Calculated properties

Task: estimate the r2SCAN+rVV10 result for substitutional Br on the Si site in C40 CrSi<sub>2</sub> (1 in 18) (remark: doubtful: the moment doesn't fit the electron count, so bands are partly filled on this k-mesh).
Answer: net spin moment of the cell 1.148 μB and largest spin moment on one atom 0.711 μB

Task: estimate the PBEsol result for a neutral Li interstitial in CoC6N6H3 (P-31m) (32-atom cell).
Answer: net spin moment of the cell 1 μB and largest spin moment on one atom 0.683 μB

Q: What does r2SCAN+rVV10 give for substitutional Mo on the Mg site in wurtzite MgTe (P6<sub>3</sub>mc) (1 in 24)?
A: The net spin moment of the cell is 4 μB and the largest spin moment on one atom is 3.029 μB.

Task: estimate the BEEF-vdW result for substitutional Ga on the Pb site in orthorhombic ZrPbO<sub>3</sub> (Imma) (1 in 8).
Answer: net spin moment of the cell 0.999 μB

Q: What does HSE03 give for a neutral Mn vacancy defect in tetragonal Mn<sub>2</sub>BaAs<sub>2</sub>O (P4/mmm) (24-atom cell)?
A: The net spin moment of the cell is 4.791 μB and the largest spin moment on one atom is 3.815 μB.

Q: What does r2SCAN give for substitutional In on the Cd site (next to 1 S and 3 Se) in rhombohedral Cd<sub>5</sub>MgS<sub>2</sub>Se<sub>4</sub> (R3) (1 in 10) (remark: doubtful: the moment doesn't fit the electron count, so bands are partly filled on this k-mesh)?
A: The net spin moment of the cell is 0.778 μB and the largest spin moment on one atom is 0.180 μB.

Task: estimate the r2SCAN result for Hf substituting for Cu in CuPN2 (I-42d) (1 in 10).
Answer: net spin moment of the cell 2.926 μB and largest spin moment on one atom 0.648 μB

Task: estimate the r2SCAN result for substitutional Sc on the Sn site in ilmenite-type SnCaO<sub>3</sub> (25% Sc).
Answer: net spin moment of the cell 1 μB and largest spin moment on one atom 0.181 μB

Q: What does PBEsol give for As substituting for Te (site 3 of 5) in a sheet of In2Ga4Te5Se (1 in 15) (remark: doubtful)?
A: The net spin moment of the cell is 0.497 μB and the largest spin moment on one atom is 0.055 μB.

Task: estimate the r2SCAN+D3(BJ)-ATM result for substitutional Na on the Ba site (site 2 of 2) in orthorhombic TiBaO<sub>3</sub> (C222<sub>1</sub>) (1 in 6).
Answer: net spin moment of the cell 1 μB and largest spin moment on one atom 0.477 μB

Q: What does r2SCAN give for a neutral Hf vacancy defect in rhombohedral HfLi<sub>2</sub>TeO<sub>6</sub> (R3) (70-atom cell)?
A: The net spin moment of the cell is 4 μB and the largest spin moment on one atom is 0.738 μB.

Task: estimate the r2SCAN+D3(BJ) result for substitutional Br on the S site (site 1 of 8) in trigonal SnZr<sub>2</sub>HfS<sub>8</sub> (P3m1) (1 in 24) (remark: doubtful: the moment doesn't fit the electron count, so bands are partly filled on this k-mesh).
Answer: net spin moment of the cell 0.600 μB and largest spin moment on one atom 0.050 μB

Task: estimate the PBEsol result for substitutional Al on the C site in hexagonal RhBa<sub>3</sub>C<sub>3</sub>N<sub>3</sub> (P6<sub>3</sub>/m) (1 in 12) (remark: doubtful: the moment doesn't fit the electron count, so bands are partly filled on this k-mesh).
Answer: net spin moment of the cell 0.602 μB and largest spin moment on one atom 0.015 μB

Q: What does PBEsol+SOC give for substitutional Co on the Ag site in monoclinic AgLaSeTe (P2<sub>1</sub>/c) (25% Co)?
A: The net spin moment of the cell is 1.991 μB, the largest spin moment on one atom is 1.734 μB and the largest orbital moment on one atom, in size is 0.204 μB.

Q: What does r2SCAN+D3(BJ) give for substitutional As on the S site (site 3 of 4) in monoclinic PtHf<sub>3</sub>S<sub>8</sub> (C2/m) (1 in 24)?
A: The net spin moment of the cell is 1 μB and the largest spin moment on one atom is 0.381 μB.

Q: What does rVV10 give for substitutional Ta on the In site in beta-InSe (1 in 16) (remark: doubtful)?
A: The net spin moment of the cell is 0.444 μB and the largest spin moment on one atom is 0.189 μB.

Q: What does rVV10 give for substitutional Bi on the Se site (next to 3 Mo) in monoclinic MoNbS<sub>3</sub>Se (Cm) (1 in 6) (remark: doubtful: two programs disagree under rVV10)?
A: The net spin moment of the cell is 0.000 μB.

Task: estimate the r2SCAN+rVV10 result for substitutional Pd on the Sc site in thortveitite-type Sc<sub>2</sub>Si<sub>2</sub>O<sub>7</sub> (1 in 8).
Answer: net spin moment of the cell 1 μB and largest spin moment on one atom 0.647 μB

Q: What does r2SCAN give for substitutional Bi on the Si site in SrSi2-type BaSi<sub>2</sub> (1 in 32) (remark: doubtful: the moment doesn't fit the electron count, so bands are partly filled on this k-mesh)?
A: The net spin moment of the cell is 0.750 μB and the largest spin moment on one atom is 0.051 μB.

Q: What does PBEsol give for substitutional Fe on the vanadium site in a sheet of PdVTe<sub>4</sub> (1 in 6) (remark: doubtful)?
A: The net spin moment of the cell is 4.761 μB.

Task: estimate the PBEsol+U result for substitutional Zn on the Co site in rhombohedral OsCoF<sub>6</sub> (R-3) (1 in 4).
Answer: net spin moment of the cell 17 μB and largest spin moment on one atom 2.802 μB

Task: estimate the mBEEF result for Bi substituting for Ba in Ba2LaTaO6 (R-3) (1 in 6).
Answer: net spin moment of the cell 1 μB and largest spin moment on one atom 0.443 μB

Q: What does r2SCAN-L give for substitutional Zn on the vanadium site in scheelite-type VYO<sub>4</sub> (1 in 4)?
A: The net spin moment of the cell is 3 μB and the largest spin moment on one atom is 0.615 μB.

Q: What does r2SCAN+rVV10 give for a neutral Ti vacancy defect (site 1 of 5) in monoclinic NiPt<sub>4</sub>Ti<sub>5</sub>Ge<sub>5</sub> (Cm) (45-atom cell) (remark: doubtful)?
A: The net spin moment of the cell is 1.927 μB.